formula, space group, case, functional, remark, electron effective mass m* [m0]
titanium orthosilicate (TiSiO4), #88, +3% uniaxial strain parallel to [110], r2SCAN, doubtful, 3.81
Ga3AlBP5, R3m, -, LDA, -, 0.25
HfTi2SnS8, #156, P = 2 GPa, r2SCAN+D3(BJ), -, 0.99
InBiTa2O8, #82, -, GAM, doubtful, 0.97
Ge3Si3N8, R3, -3% uniaxial strain along [0001], LDA, -, 0.67
Al2H2FBr3, #156, -, r2SCAN+D3(BJ), -, 0.70
layered lithium niobite, -, "+3% [1-100] uniaxial strain, lateral dimensions fixed", mTASK, -, 1.15
Rb2ZnHgF6, Fm-3m, -, rMS-RPBEl, -, 0.44
CsSrCaO6Br, #146, -, r2SCAN, -, 0.91
InGaS3, P61, -, PBEsol, -, 0.22
carbon suboxide (C3O2), #64, -, r2SCAN+D3(BJ), -, 1.52
RbNaTa2O6, #38, at the lattice parameters of KNaTa2O6, PBEsol, -, 0.39
NaSrHgBi, #216, -4.5% (001) biaxial strain, HSE06, -, 0.23
Rb2PbSn2Se4, C2/m, -, SG4, doubtful, 0.30
TlHBr2, #140, +1.5% shear deformation between [110] and [001], HSE06, -, 0.32
CsRbLi2Br4, #44, -, PBEsol, -, 0.37